Simulation summary

- 4H-SiC(000-1), with one H on each top C atom, after replacing 3.1 H per nm² by I, reaction H(surface) + 1/2 I2(g) → I(surface) + 1/2 H2(g), 0.98 nm² cell: r2SCAN+rVV10 (remark: this method missed its lab check on metals; on the hexagonally stacked one of this polytype's two terraces) mean reaction energy between zero coverage and this coverage 0.22 eV
- Ge(100)-(2×1), with one Cl on each dimer atom, after replacing 1.6 Cl per nm² by F, reaction Cl(surface) + HF(g) → F(surface) + HCl(g), 1.28 nm² cell: rev-vdW-DF2//r2SCAN+rVV10 (remark: r2SCAN+rVV10 missed its lab check on metals) mean reaction energy between zero coverage and this coverage 0.38 eV, avg. reaction energy, initial coverage 0.8 nm⁻², final coverage as stated 0.36 eV